When trimethylindium adsorbed on a full inhibitor layer of (dimethylamino)trimethylsilane (bound by SiMe3(NMe2) + H* → SiC3H9* + C2H7N; 2.7 per nm²), less one molecule per cell, on amorphous Al2O3 with 7.2×10¹⁴ OH/cm² (supercell area of 1.11 nm²) is calculated with r²SCAN+rVV10 (remark: one patch of a glass that a learned potential made; the slab has a lower form), the shortest adsorbate–surface In–O distance (In of the adsorbate, O of the surface) is 2.29 Å, the precursor In height above the top non-hydrogen atom of the undisturbed layer is -1.4 Å and the net Bader charge of the adsorbed molecule is -0.04 e.